Simulation summary

| crystal | symmetry | system | functional | remark | result |
|---|---|---|---|---|---|
| InGaZnO4 | P2/m | technetium substituting for gallium, ordered cation arrangement, net magnetization 1 μB (q = +3), 2 μB (q = +2) | DD-r2SCAN | such values missed their lab check | vertical emission energy for recombination of a conduction band electron with the defect in charge state +3 2.37 eV; vertical photoionization energy for hole emission from charge state +3 1.72 eV |
| monoclinic HfO2 | P21/c | selenium substituting for oxygen, 3-fold Hf-coordinated O site, mean distance 2.08 Å, total magnetic moment 0 μB for q = +2 and 1 μB for q = +1 | HSE06 | it has rearranged away from the named sites; one charge is never the lowest (negative U); the host also self-traps holes; such energies were too low in their lab check | vertical transition energy for radiative hole capture, initial charge state +1 0.62 eV; vertical photoionization energy for hole emission from charge state +2 4.67 eV |
| monoclinic ZrO2 | - | ruthenium substituting for zirconium, spin-polarized, total moment 1 μB at charge state -1 and 0 μB at charge state -2 | DD-r2SCAN | the host also self-traps holes; such values missed their lab check | vertical transition energy for radiative hole capture, initial charge state -2 3.49 eV; vertical photoionization energy for hole emission from charge state -1 5.31 eV |
| β-Si3N4 | - | iridium interstitial, spin magnetic moments of 1 and 0 μB in charge states -2 and -3, respectively, metastable in charge state -2 | HSE06 | one charge is never the lowest (negative U); such energies were too low in their lab check | vertical emission energy for recombination of a conduction band electron with the defect in charge state -2 0.65 eV; vertical photoionization energy for electron emission from charge state -3 2.95 eV; vertical transition energy for radiative hole capture, initial charge state -3 2.81 eV; vertical photoionization energy for hole emission from charge state -2 5.12 eV |